crystal, space group, functional, magnetization M [μ_B/atom]
K2UF6, P-62m, DFT-PBEsol, 0.22